Within r2SCAN+D3(BJ)-ATM, S substituting for Cl (site 1 of 2) in FrAuCl3 in I4/mmm (1 in 24) is found to have a net spin magnetic moment per cell of 1 μ_B and a largest local magnetic moment (spin contribution) of 0.532 μ_B.
Within DFT (LDA), the (10-10) surface of rhombohedral Al1 Cu2 Ir1 Sc4 in R-3m (6.6-Å-thick slab) is found to have a calculated energy gap of 0.00 eV.
Sr6MgAg in I4/mmm was studied in DFT (PBEsol), where its B_0 equals 17 GPa.
Bi at the Sb position (BiSb) in hexagonal La5 Sb3 in P63/mcm (site fraction 1/12) was studied in PET-OMat-S (machine-learned potential), where its substitution energy equals 0.52 eV.